Crystal & Space group & Case & Functional & Isotropic ¹³C hyperfine coupling constant [MHz] & ¹³C anisotropic hyperfine parameter b (A∥ = a + 2b) [MHz] & Local spin population from Voronoi analysis [electrons] \\
\hline
C & Fd-3m & Be on C's site next to Mg on C's site, charge 0, spin 1, about C3v symmetry, nucleus: C with 4 C at 1.51 to 1.55 Å, 1.51 Å from the atom with the most spin, mean of 6 alike & PBEsol on HSE06 geometries & -3.59 & 1.42 & 0.016 \\